Simulation summary

| crystal | case | theory | remark | result |
|---|---|---|---|---|
| amorphous multicomponent oxide with In, Ga and Zn cations in a mole ratio of 5:1:6 | 90 O atoms, defect-free, quenched sample 5 | r2SCAN meta-GGA | not checked against measurements; a learned potential made the glass | one-sigma scatter of initial-state 1s BE shifts among O atoms 0.34 eV; lowest O 1s core-electron binding energy (CEBE) shift from the site average in the initial-state picture -0.65 eV; highest initial-state O 1s core-level shift (CLS) with respect to the atoms' mean binding energy 0.97 eV |
| CH3CH2CH2CH adsorbed on Mo/Si-terminated tetragonal MoSi2(110) | - | optB88-vdW//rev-vdW-DF2 | the same calculation in rev-vdW-DF2 missed its lab check | E_f (vs. CH₄(g), H₂(g)) 2.14 eV |